Task: estimate the HSE06 on r²SCAN geometries result for InAlP2 (P-4m2) with Se on 3.12% of the P sites (6.8×10²⁰ cm⁻³) (ordered alloy, periodic array of neutral dopants, at the undoped r2SCAN lattice, no spin-orbit coupling) (remark: this method missed its lab check; the sampled k-points may miss some valleys).
Answer: EF − EV 2.536 eV, electron Drude effective mass 0.413 mₑ and unscreened plasma frequency 1.51 eV

Q: What does TASK on r²SCAN geometries give for B-doped ZnO (P63mc, 1.39% of Zn sites substituted, 5.9×10²⁰ cm⁻³) (regularly spaced neutral dopants, constrained to the pristine r2SCAN cell, no SO coupling) (remark: the same calculation in HSE06 missed its lab check)?
A: The EF − EV is 2.812 eV, the shift of the absorption edge to higher energy is 0.838 eV, the electron Drude effective mass is 0.400 mₑ and the unscreened plasma frequency is 1.42 eV.

Task: estimate the r2SCAN meta-GGA result for Cl_S-doped cubic ZnS (F-43m) at 3.12% S-site occupancy (8.0×10^20 cm^-3) (regularly spaced neutral dopants, constrained to the pristine r2SCAN cell, no SO coupling) (remark: the same calculation in HSE06 missed its lab check; the sampled k-points may miss some valleys).
Answer: EF − EV 3.663 eV, shift of the absorption edge to higher energy 1.065 eV, electron Drude effective mass 0.468 mₑ and unscreened plasma frequency 1.53 eV

Task: estimate the LAK on r²SCAN geometries result for 2H-CdSe (P6₃mc) with I substituting for 2.78% of the Se, 4.9×10²⁰ cm⁻³ (non-SOC calculation, ordered array of charge-neutral dopants, undoped r2SCAN+rVV10 cell parameters) (remark: the same calculation in HSE06 missed its lab check).
Answer: EF − EV 2.488 eV, shift of the absorption edge to higher energy 1.162 eV, electron Drude effective mass 0.339 mₑ and unscreened plasma frequency 1.41 eV